Computed values

Compound, Space group, Case, Method, Remark, Defect formation energy [eV]
TaIr3Al2, P4/mmm, "neutral Ir vacancy (13-fold site), 24-atom cell, from the pure elements", r2SCAN meta-GGA, -, 2.92
TiV4Mo3, #123, "neutral Ti monovacancy, vs. pure elements, 32 atoms/cell", DFT-LDA, doubtful: it includes the strain energy of another functional's geometry, 3.43
Ba2Cu4GeSb3, P-4m2, "neutral Cu vacancy (site 3 of 3), 30-atom cell, from the pure elements", r2SCAN+SOC, doubtful: it includes the strain energy of another functional's geometry, 0.49
Zn8SSe4Te3, #6, "neutral Zn monovacancy (site 6 of 8), vs. pure elements, 32 atoms/cell", r2SCAN+SOC, doubtful: it includes the strain energy of another functional's geometry, 3.01
ordered CdS0.5Se0.5, #160, "neutral H interstitial defect, vs. pure elements, 48 atoms/cell", r2SCAN+D3(BJ)-ATM, doubtful: it includes the strain energy of another functional's geometry, 1.84
HfSSe, -, "neutral S monovacancy in a sheet, vs. pure elements, 36 atoms/cell", DFT-LDA, doubtful: it includes the strain energy of another functional's geometry, 3.66
SrPb2Ti3O9, #6, "neutral Pb monovacancy (site 1 of 2), vs. pure elements, 30 atoms/cell", r2SCAN+rVV10, -, 4.70
Cd2Sn3ZnO6, #8, "neutral Cd monovacancy (4-fold site), vs. pure elements, 24 atoms/cell", rVV10, doubtful: it relaxed to a cell whose proportions differ from the given one's by over 8%, 2.07
Nb4WSe10, #8, "neutral Nb monovacancy (site 4 of 4), vs. pure elements, 45 atoms/cell", SCAN+rVV10, doubtful: it includes the strain energy of another functional's geometry, 4.86
Ga4Al4AsSb7, #1, "neutral Al monovacancy (site 3 of 4), vs. pure elements, 32 atoms/cell", PET-OMat-S+D3(BJ) (machine-learned potential), -, 1.97
BaAuAl2Ge, #107, "neutral Al-on-Au antisite, vs. pure elements, 25 atoms/cell", MACE-MPA-0 (machine-learned potential), -, 1.31
ScAuIn, P-62m, "neutral Au vacancy (next to 6 In and 3 Sc), 27-atom cell, from the pure elements", SevenNet-l3i5 (machine-learned potential), -, 0.66